Relaxed structures from a DFT study of these cases:
- a Si dangling bond (backed by two C and one N) with B in place of the Si near the interface of nitrided SiO2 on 4H-SiC(11-20)
- a Si dangling bond (backed by two C and one N) near the interface of nitrided SiO2 on 4H-SiC(11-20)

They can include metastable forms and reference structures, such as a clean host or a free molecule. Learned potentials proposed many of the starting structures, and made any amorphous part.

A periodic cell (BC68H3N12O60Si106, charge -1, net moment 1 μB), relaxed in r2SCAN:
250
Lattice="10.6618 0 0 0 10.0772 0 0.2082 1.0451 27.3764" pbc="T T T"
Si 2.585 0.223 0.606
C 2.588 2.185 0.62
Si 8.001 0.41 0.728
Si 9.995 5.307 0.686
Si 6.183 7.822 0.717
C 6.29 9.694 0.704
Si 6.22 2.848 0.794
Si 4.575 5.295 0.793
Si 0.939 7.825 0.78
N 0.986 9.588 0.843
N 7.821 2.155 0.897
N 0.883 4.523 0.883
N 6.198 4.606 0.892
N 4.614 7.051 0.91
N 10.027 7.086 0.894
B 1.169 3.001 1.157
Si 0.077 0.268 2.144
C 0.069 2.159 2.071
Si 8.933 2.773 2.143
C 8.93 4.658 2.12
C 7.205 7.169 2.144
C 3.6 9.667 2.125
C 8.963 9.699 2.145
Si 5.355 0.276 2.201
Si 3.51 2.765 2.213
C 3.598 4.656 2.241
Si 1.818 5.214 2.199
Si 7.165 5.277 2.186
C 1.874 7.132 2.22
Si 3.631 7.759 2.208
Si 8.989 7.783 2.16
C 5.316 2.152 2.262
Si 2.715 0.222 3.712
Si 8.07 0.246 3.72
C 8.073 2.146 3.733
Si 0.933 2.768 3.67
Si 9.825 5.277 3.719
C 9.828 7.181 3.743
Si 0.957 7.79 3.74
Si 6.298 7.8 3.725
C 0.934 9.687 3.73
C 6.283 9.691 3.725
C 2.695 2.107 3.76
Si 6.271 2.764 3.753
C 0.93 4.652 3.766
C 6.289 4.66 3.759
Si 4.5 5.278 3.762
C 4.519 7.18 3.768
Si 0.062 0.247 5.267
Si 5.394 0.239 5.265
C 0.056 2.136 5.268
C 5.386 2.134 5.293
Si 3.601 2.748 5.274
Si 8.948 2.757 5.271
C 3.607 4.641 5.296
C 8.939 4.648 5.272
Si 1.825 5.273 5.28
Si 7.168 5.279 5.282
C 1.843 7.172 5.287
C 7.176 7.176 5.274
Si 3.621 7.796 5.287
Si 8.951 7.8 5.273
C 3.615 9.68 5.269
C 8.946 9.687 5.272
C 2.719 2.132 6.828
C 8.052 2.136 6.824
Si 0.941 2.755 6.803
Si 6.275 2.76 6.816
C 0.944 4.644 6.827
C 6.277 4.649 6.827
Si 4.499 5.275 6.822
Si 9.834 5.277 6.805
C 4.507 7.171 6.832
C 9.838 7.173 6.818
Si 0.952 7.798 6.812
Si 6.282 7.798 6.806
C 0.948 9.686 6.824
C 6.279 9.686 6.812
Si 2.723 10.317 6.808
Si 8.057 10.32 6.807
C 7.174 7.174 8.347
Si 8.95 7.796 8.346
Si 5.39 10.32 8.342
C 5.383 2.137 8.357
C 10.717 2.133 8.359
Si 3.605 2.758 8.36
Si 8.941 2.756 8.357
C 3.609 4.647 8.366
C 8.942 4.646 8.356
Si 1.832 5.275 8.353
Si 7.167 5.28 8.352
C 1.841 7.172 8.354
Si 3.617 7.798 8.359
C 3.612 9.687 8.36
C 8.946 9.686 8.356
Si 10.723 10.317 8.36
C 2.714 2.134 9.915
C 8.046 2.135 9.908
Si 0.934 2.752 9.896
Si 6.269 2.762 9.885
C 0.941 4.642 9.898
C 6.276 4.651 9.897
Si 4.501 5.28 9.891
Si 9.826 5.273 9.891
C 4.513 7.177 9.905
C 9.842 7.169 9.887
Si 0.959 7.793 9.884
Si 6.29 7.8 9.878
C 0.949 9.683 9.921
C 6.281 9.688 9.879
Si 2.726 10.315 9.902
Si 8.059 10.318 9.89
C 5.385 2.147 11.423
C 10.707 2.128 11.441
C 8.926 4.64 11.444
C 3.622 4.656 11.435
Si 1.835 5.266 11.423
Si 7.153 5.284 11.43
C 1.852 7.174 11.414
C 7.18 7.181 11.414
Si 3.633 7.798 11.444
Si 8.968 7.798 11.417
C 8.943 9.69 11.439
Si 5.401 10.322 11.406
Si 8.922 2.745 11.454
Si 3.595 2.764 11.451
C 3.614 9.695 11.455
Si 10.72 10.308 11.469
C 2.668 2.143 13.039
C 8.021 2.125 13.039
Si 0.892 2.72 13.005
Si 6.252 2.769 12.976
C 0.933 4.625 12.975
C 6.268 4.66 13.014
Si 4.483 5.289 12.992
Si 9.846 5.282 12.951
C 4.556 7.171 13.017
C 9.891 7.169 12.955
Si 0.998 7.787 12.967
Si 6.322 7.797 12.969
C 6.296 9.692 12.95
Si 2.708 10.336 13.001
Si 8.073 10.297 13.004
C 0.953 9.676 13.079
N 2.014 7.105 14.239
N 10.577 2.005 14.326
N 5.226 2.141 14.26
N 3.494 4.625 14.313
N 7.325 7.138 14.274
N 9.011 9.579 14.348
Si 1.883 5.369 14.406
Si 8.939 7.816 14.43
Si 5.349 10.454 14.366
Si 8.992 2.764 14.532
Si 3.643 2.872 14.465
C 8.998 4.668 14.543
Si 7.242 5.379 14.458
Si 3.59 7.821 14.477
C 3.652 9.686 14.481
Si 10.6 10.329 14.562
H 3.143 10.042 15.386
O 6.345 10.107 15.583
O 0.919 5.153 15.728
O 9.646 7.111 15.745
H 8.415 2.272 15.803
O 6.457 4.931 15.802
Si 9.979 5.499 15.911
O 4.17 7.324 15.915
O 3.139 2.523 15.995
O 0.435 9.906 16.088
O 4.148 4.684 17.129
Si 5.732 5.049 17.222
Si 6.392 10.013 17.163
Si 3.328 3.321 17.411
O 9.536 5.055 17.405
Si 4.633 7.596 17.436
O 5.134 9.12 17.634
O 7.77 9.332 17.593
Si 0.527 9.97 17.721
O 6.411 1.412 17.769
O 5.838 6.564 17.764
O 1.896 3.577 18.088
O 0.402 1.438 18.15
O 6.401 3.997 18.242
O 1.948 9.416 18.262
O 4.215 2.499 18.501
O 3.432 7.332 18.483
O 10.072 9.145 18.576
Si 5.823 2.563 18.708
Si 0.945 2.666 19.032
Si 9.865 5.024 18.987
Si 8.518 9.279 19.018
O 0.427 6.044 19.314
O 10.311 3.538 19.442
Si 2.738 8.506 19.351
O 7.874 8.021 19.8
O 8.606 5.494 19.9
O 8.255 10.589 19.945
O 3.921 9.333 20.07
O 6.297 2.332 20.217
O 1.81 2.185 20.304
O 1.778 7.903 20.507
Si 0.648 6.782 20.746
Si 8.418 6.861 20.775
Si 7.195 1.208 20.964
O 9.888 7.406 21.223
O 6.132 10.152 21.45
Si 4.544 9.793 21.486
Si 2.339 1.85 21.784
O 3.741 1.062 21.85
O 1.015 5.703 21.899
O 7.45 6.617 22.032
O 8.038 1.97 22.116
O 1.169 0.969 22.484
O 4.296 8.594 22.537
O 9.651 4.125 22.628
O 2.62 3.172 22.674
O 6.978 4.222 22.945
Si 8.304 3.283 23.042
Si 10.808 5.161 23.166
Si 6.823 5.801 23.307
O 5.288 6.318 23.555
O 10.139 6.386 23.946
Si 4.937 7.899 23.85
O 6.403 8.528 24.04
Si 0.998 10.84 24.085
Si 2.264 3.403 24.244
O 1.141 4.547 24.263
O 10.102 10.705 24.416
O 1.902 9.598 24.533
O 8.574 2.787 24.562
O 7.678 5.985 24.675
O 1.579 2.069 24.843
O 7.542 10.525 25.004
O 3.533 3.775 25.138
Si 9.091 6.656 25.135
O 4.016 8.265 25.136
O 8.877 8.257 25.074
Si 8.878 1.331 25.194
Si 7.421 8.936 25.205
Si 2.85 9.202 25.79
O 9.555 6.087 26.569
O 6.875 8.405 26.617
O 3.371 10.533 26.615
Si 3.929 4.022 26.695
O 9.157 1.319 26.773
O 1.902 8.367 26.796
O 5.492 3.478 26.875
O 4.07 5.657 26.864
H 5.952 11.085 27.193

A periodic cell (BC68H3N12O60Si106), relaxed in r2SCAN:
250
Lattice="10.6618 0 0 0 10.0772 0 0.2082 1.0451 27.3764" pbc="T T T"
Si 2.583 0.211 0.609
C 2.557 2.211 0.63
Si 8.011 0.405 0.713
Si 9.995 5.294 0.689
Si 6.195 7.82 0.709
C 6.298 9.692 0.694
Si 6.229 2.852 0.78
Si 4.583 5.301 0.784
Si 0.947 7.82 0.762
N 0.988 9.579 0.839
N 7.828 2.154 0.893
N 0.904 4.46 0.9
N 6.202 4.607 0.888
N 4.623 7.05 0.913
N 10.045 7.066 0.895
B 1.109 2.959 1.042
C 0.093 2.165 2.037
Si 0.085 0.254 2.139
Si 8.925 2.779 2.14
C 8.935 4.656 2.118
C 7.214 7.17 2.14
C 3.604 9.672 2.122
C 8.971 9.701 2.137
Si 5.367 0.264 2.193
Si 3.568 2.758 2.228
C 3.6 4.648 2.238
Si 1.838 5.249 2.203
Si 7.168 5.282 2.183
C 1.879 7.135 2.211
Si 3.643 7.761 2.206
Si 8.999 7.779 2.157
C 5.331 2.144 2.25
Si 2.719 0.223 3.712
Si 8.075 0.243 3.718
C 2.693 2.123 3.747
C 8.079 2.146 3.726
Si 0.924 2.76 3.723
Si 9.826 5.279 3.72
C 9.834 7.181 3.74
Si 0.959 7.792 3.742
Si 6.306 7.801 3.725
C 0.938 9.691 3.724
C 6.288 9.692 3.719
Si 6.277 2.766 3.755
C 0.941 4.647 3.751
C 6.294 4.662 3.753
Si 4.506 5.282 3.768
C 4.523 7.183 3.764
Si 0.062 0.236 5.271
Si 5.399 0.241 5.266
C 0.049 2.131 5.263
C 5.39 2.137 5.285
Si 3.607 2.755 5.282
Si 8.939 2.76 5.275
C 3.611 4.645 5.292
C 8.944 4.65 5.267
Si 1.833 5.278 5.285
Si 7.17 5.284 5.284
C 1.846 7.176 5.281
C 7.179 7.178 5.27
Si 3.625 7.801 5.288
Si 8.953 7.8 5.276
C 3.617 9.69 5.262
C 8.947 9.688 5.267
C 2.721 2.136 6.822
C 8.053 2.138 6.819
Si 0.945 2.759 6.81
Si 6.276 2.763 6.82
C 0.946 4.647 6.82
C 6.279 4.652 6.822
Si 4.502 5.28 6.826
Si 9.834 5.281 6.811
C 4.508 7.176 6.826
C 9.84 7.175 6.814
Si 0.954 7.799 6.815
Si 6.285 7.801 6.808
C 0.95 9.688 6.819
C 6.281 9.689 6.807
Si 2.726 10.319 6.811
Si 8.059 10.32 6.81
C 1.843 7.175 8.349
C 7.175 7.177 8.342
Si 8.951 7.799 8.349
Si 5.392 10.322 8.344
C 5.385 2.139 8.351
C 10.718 2.135 8.351
Si 3.608 2.761 8.364
Si 8.941 2.76 8.36
C 8.943 4.648 8.352
C 3.611 4.65 8.361
Si 1.834 5.28 8.356
Si 7.169 5.284 8.355
Si 3.619 7.801 8.362
C 3.614 9.691 8.355
C 8.948 9.688 8.351
Si 10.724 10.318 8.364
C 2.716 2.137 9.911
C 8.048 2.138 9.903
Si 0.937 2.755 9.898
Si 6.271 2.765 9.887
C 0.943 4.644 9.893
C 6.278 4.654 9.893
Si 4.503 5.283 9.894
Si 9.828 5.276 9.894
C 4.514 7.18 9.901
C 9.843 7.172 9.883
Si 0.96 7.796 9.886
Si 6.291 7.803 9.88
C 0.951 9.686 9.916
C 6.283 9.691 9.875
Si 2.728 10.318 9.905
Si 8.061 10.32 9.893
C 10.709 2.131 11.436
C 5.387 2.15 11.419
C 8.928 4.643 11.441
C 3.623 4.659 11.432
Si 1.837 5.269 11.425
Si 7.155 5.288 11.432
C 1.854 7.177 11.41
C 7.182 7.185 11.411
Si 3.635 7.801 11.445
Si 8.969 7.801 11.419
C 8.945 9.693 11.436
Si 5.403 10.325 11.409
Si 8.924 2.748 11.456
Si 3.597 2.767 11.453
C 3.616 9.698 11.452
Si 10.722 10.31 11.471
C 6.298 9.695 12.948
C 2.671 2.147 13.036
C 8.024 2.128 13.035
Si 0.895 2.723 13.006
Si 6.255 2.773 12.976
C 0.935 4.627 12.972
C 6.27 4.663 13.011
Si 4.485 5.292 12.993
Si 9.848 5.285 12.953
C 4.557 7.175 13.012
C 9.892 7.173 12.952
Si 1 7.791 12.968
Si 6.324 7.8 12.97
Si 2.71 10.339 13.002
Si 8.075 10.3 13.005
C 0.955 9.679 13.075
N 2.017 7.108 14.234
N 10.579 2.007 14.32
N 5.228 2.144 14.255
N 3.496 4.628 14.309
N 7.328 7.141 14.27
N 9.014 9.582 14.344
Si 1.885 5.372 14.407
Si 8.941 7.819 14.431
Si 5.353 10.457 14.369
Si 8.995 2.768 14.533
Si 3.646 2.876 14.466
C 9 4.671 14.541
Si 7.244 5.382 14.459
Si 3.592 7.824 14.477
C 3.655 9.689 14.479
Si 10.603 10.332 14.563
H 3.145 10.045 15.385
O 6.352 10.111 15.581
O 0.921 5.155 15.725
O 9.649 7.113 15.742
H 8.414 2.272 15.8
O 6.457 4.933 15.799
Si 9.981 5.502 15.912
O 4.177 7.321 15.908
O 3.143 2.524 15.994
O 0.44 9.905 16.085
O 4.151 4.684 17.125
Si 5.735 5.051 17.222
Si 6.395 10.013 17.163
Si 3.332 3.322 17.412
O 9.536 5.056 17.404
Si 4.636 7.596 17.431
O 5.132 9.122 17.625
O 7.77 9.326 17.594
Si 0.53 9.971 17.72
O 6.415 1.411 17.77
O 5.841 6.566 17.762
O 0.396 1.441 18.142
O 1.899 3.577 18.084
O 6.407 3.998 18.24
O 1.954 9.427 18.264
O 4.22 2.501 18.502
O 3.43 7.333 18.472
O 10.076 9.143 18.573
Si 5.828 2.565 18.707
Si 0.944 2.665 19.023
Si 9.867 5.024 18.986
Si 8.522 9.277 19.016
O 0.429 6.046 19.31
Si 2.743 8.507 19.345
O 10.315 3.54 19.444
O 7.881 8.024 19.808
O 8.61 5.493 19.905
O 8.263 10.59 19.942
O 3.932 9.324 20.068
O 6.303 2.334 20.218
O 1.81 2.177 20.295
O 1.784 7.906 20.504
Si 0.657 6.784 20.738
Si 8.427 6.861 20.777
Si 7.202 1.209 20.958
O 9.898 7.4 21.23
Si 4.555 9.79 21.48
O 6.14 10.154 21.452
Si 2.342 1.841 21.769
O 3.741 1.051 21.851
O 1.03 5.701 21.892
O 7.467 6.616 22.045
O 8.046 1.967 22.117
O 1.17 0.967 22.479
O 4.314 8.593 22.541
O 9.659 4.128 22.631
O 2.623 3.163 22.667
Si 8.314 3.279 23.037
O 6.988 4.219 22.962
Si 10.82 5.164 23.152
Si 6.841 5.799 23.314
O 5.306 6.318 23.578
Si 4.961 7.903 23.846
O 10.161 6.391 23.944
O 6.433 8.523 24.037
Si 1.002 10.836 24.074
Si 2.258 3.396 24.228
O 1.148 4.549 24.261
O 10.112 10.682 24.421
O 1.919 9.602 24.532
O 8.591 2.779 24.56
O 7.7 5.98 24.689
O 1.571 2.068 24.843
O 7.556 10.516 25.03
O 3.521 3.761 25.143
Si 9.116 6.647 25.131
O 8.902 8.248 25.11
O 4.051 8.286 25.144
Si 8.893 1.325 25.187
Si 7.442 8.924 25.207
Si 2.871 9.212 25.777
O 9.607 6.063 26.565
O 6.88 8.39 26.617
O 3.375 10.552 26.618
Si 3.925 4.042 26.679
O 9.178 1.329 26.772
O 1.93 8.368 26.793
O 5.476 3.482 26.881
O 4.066 5.67 26.859
H 5.962 11.079 27.181

A periodic cell (BC68H3N12O60Si106, charge +1, net moment 1 μB), relaxed in r2SCAN:
250
Lattice="10.6618 0 0 0 10.0772 0 0.2082 1.0451 27.3764" pbc="T T T"
C 2.979 1.99 0.527
Si 2.676 0.106 0.565
Si 8.018 0.414 0.708
Si 9.844 5.417 0.675
Si 0.931 7.83 0.749
Si 6.197 7.825 0.7
C 6.305 9.701 0.689
Si 6.279 2.874 0.761
Si 4.585 5.29 0.76
N 1.02 9.595 0.82
N 7.86 2.17 0.906
N 0.772 4.544 0.927
N 6.209 4.622 0.899
N 4.624 7.037 0.902
N 9.996 7.139 0.896
B 0.59 3.235 1.233
Si 0.098 0.24 2.124
C 0.042 2.174 2.092
C 8.901 4.691 2.138
C 3.627 9.643 2.131
C 8.975 9.732 2.143
Si 5.381 0.265 2.191
C 5.358 2.154 2.227
Si 3.586 2.742 2.191
Si 8.847 2.812 2.189
C 3.575 4.641 2.206
Si 1.839 5.287 2.25
Si 7.133 5.311 2.211
C 1.865 7.151 2.206
C 7.199 7.195 2.154
Si 3.653 7.747 2.207
Si 8.972 7.823 2.186
Si 2.726 0.222 3.706
Si 8.072 0.258 3.734
C 2.696 2.125 3.718
Si 9.807 5.308 3.742
C 9.826 7.204 3.747
Si 6.294 7.814 3.738
C 0.936 9.715 3.714
C 6.289 9.705 3.723
C 8.062 2.163 3.755
Si 0.947 2.783 3.778
Si 6.261 2.782 3.765
C 0.929 4.663 3.759
C 6.274 4.673 3.762
Si 4.488 5.282 3.769
C 4.513 7.179 3.766
Si 0.951 7.811 3.75
Si 0.059 0.249 5.28
Si 5.395 0.25 5.274
C 0.044 2.146 5.272
C 5.38 2.147 5.284
Si 3.601 2.763 5.283
Si 8.932 2.78 5.301
C 3.597 4.652 5.29
C 8.933 4.667 5.276
Si 1.826 5.296 5.306
Si 7.155 5.299 5.3
C 1.836 7.192 5.281
C 7.171 7.192 5.275
Si 3.619 7.81 5.294
Si 8.944 7.816 5.294
C 3.614 9.698 5.258
C 8.945 9.704 5.272
C 2.715 2.145 6.817
C 8.046 2.151 6.827
Si 0.942 2.772 6.83
Si 6.268 2.775 6.83
C 0.937 4.66 6.826
C 6.27 4.662 6.827
Si 4.494 5.29 6.834
Si 9.825 5.296 6.829
C 4.5 7.186 6.826
C 9.833 7.189 6.82
Si 0.947 7.812 6.827
Si 6.277 7.813 6.82
C 0.946 9.7 6.818
C 6.276 9.701 6.809
Si 2.722 10.328 6.818
Si 8.053 10.333 6.824
C 7.168 7.187 8.346
C 5.379 2.149 8.353
C 10.712 2.145 8.356
Si 3.604 2.771 8.372
Si 8.935 2.771 8.376
C 3.603 4.66 8.362
C 8.936 4.659 8.359
Si 1.828 5.291 8.37
Si 7.161 5.295 8.368
C 1.837 7.186 8.351
Si 3.613 7.811 8.37
Si 8.944 7.81 8.363
C 3.609 9.7 8.356
C 8.943 9.699 8.356
Si 5.387 10.332 8.354
Si 10.719 10.328 8.374
C 2.711 2.146 9.911
C 8.043 2.147 9.909
Si 0.932 2.765 9.91
Si 6.265 2.774 9.897
C 0.937 4.654 9.897
C 6.272 4.663 9.898
Si 4.497 5.292 9.903
Si 9.822 5.286 9.907
C 4.508 7.189 9.902
C 9.838 7.182 9.888
Si 0.954 7.806 9.896
Si 6.285 7.812 9.891
C 0.947 9.695 9.918
C 6.278 9.7 9.878
Si 2.723 10.327 9.913
Si 8.055 10.33 9.904
C 10.704 2.139 11.44
C 5.382 2.158 11.422
C 3.618 4.667 11.435
C 8.923 4.651 11.446
Si 1.833 5.277 11.435
Si 7.15 5.296 11.443
C 1.849 7.184 11.413
C 7.177 7.192 11.415
Si 8.964 7.809 11.43
C 8.941 9.701 11.44
Si 5.399 10.333 11.417
Si 3.593 2.775 11.461
Si 8.92 2.756 11.468
Si 3.63 7.809 11.453
C 3.611 9.706 11.454
Si 10.718 10.318 11.478
C 8.02 2.135 13.041
C 2.667 2.154 13.038
Si 0.892 2.73 13.015
Si 6.252 2.78 12.984
C 0.931 4.634 12.977
C 6.266 4.67 13.016
Si 4.482 5.299 13.002
Si 9.844 5.292 12.963
C 4.553 7.182 13.014
C 9.888 7.18 12.957
Si 0.995 7.798 12.975
Si 6.319 7.806 12.979
C 6.293 9.701 12.951
Si 2.706 10.346 13.008
Si 8.07 10.307 13.015
C 0.951 9.686 13.073
N 2.014 7.114 14.237
N 10.575 2.011 14.324
N 5.225 2.15 14.256
N 3.492 4.634 14.312
N 7.323 7.145 14.275
N 9.011 9.587 14.347
Si 1.883 5.379 14.415
Si 8.936 7.825 14.442
Si 5.348 10.464 14.375
Si 8.992 2.773 14.542
Si 3.644 2.881 14.474
C 8.999 4.676 14.547
Si 7.241 5.386 14.47
Si 3.59 7.829 14.483
C 3.65 9.695 14.483
Si 10.601 10.335 14.565
H 3.141 10.051 15.389
O 6.353 10.118 15.58
O 0.919 5.16 15.73
O 9.644 7.116 15.749
H 8.41 2.275 15.807
O 6.459 4.925 15.806
Si 9.98 5.505 15.921
O 4.186 7.318 15.903
O 3.143 2.523 15.997
O 0.452 9.888 16.071
O 4.157 4.676 17.13
Si 5.74 5.043 17.232
Si 6.4 10.008 17.163
Si 3.338 3.315 17.419
O 9.541 5.052 17.411
Si 4.643 7.589 17.429
O 5.138 9.114 17.621
O 7.778 9.317 17.579
Si 0.538 9.959 17.707
O 6.424 1.403 17.777
O 5.846 6.56 17.764
O 0.389 1.432 18.108
O 1.902 3.567 18.088
O 6.412 3.991 18.251
O 1.962 9.425 18.26
O 4.226 2.492 18.507
O 3.43 7.324 18.461
O 10.088 9.127 18.559
Si 5.835 2.555 18.714
Si 0.942 2.642 19.005
Si 9.877 5.003 18.991
Si 8.534 9.263 18.998
O 0.442 6.019 19.323
Si 2.748 8.497 19.335
O 10.319 3.516 19.443
O 7.903 8.004 19.788
O 8.622 5.469 19.913
O 8.27 10.569 19.933
O 3.945 9.307 20.057
O 6.31 2.314 20.225
O 1.806 2.118 20.265
O 1.792 7.897 20.5
Si 0.673 6.769 20.743
Si 8.444 6.848 20.764
Si 7.213 1.183 20.952
O 9.911 7.377 21.241
Si 4.565 9.766 21.468
O 6.152 10.128 21.457
Si 2.351 1.808 21.736
O 3.749 1.024 21.849
O 1.06 5.698 21.908
O 7.473 6.621 22.03
O 8.07 1.933 22.113
O 1.183 0.949 22.477
O 4.302 8.569 22.529
O 2.633 3.151 22.607
O 9.696 4.097 22.629
O 7.014 4.196 22.913
Si 8.338 3.257 23.011
Si 0.196 5.128 23.155
Si 6.844 5.77 23.264
O 5.308 6.276 23.532
Si 4.935 7.847 23.818
O 10.194 6.336 23.979
O 6.373 8.519 24.072
Si 1.039 10.82 24.069
Si 2.324 3.366 24.176
O 1.196 4.502 24.26
O 1.896 9.541 24.525
O 10.152 10.709 24.453
O 8.591 2.78 24.551
O 7.684 5.959 24.654
O 1.694 2.023 24.829
O 3.63 3.743 25.044
O 8.883 8.24 25.034
O 7.571 10.511 25.024
Si 9.087 6.641 25.082
O 3.986 8.134 25.117
Si 8.902 1.331 25.177
Si 7.431 8.922 25.188
Si 2.841 9.092 25.747
Si 4.115 3.985 26.552
O 9.517 6.112 26.57
O 6.925 8.391 26.629
O 3.413 10.386 26.61
O 9.178 1.348 26.771
O 5.682 3.512 26.764
O 4.112 5.604 26.839
O 1.867 8.301 26.789
H 5.977 11.093 27.172
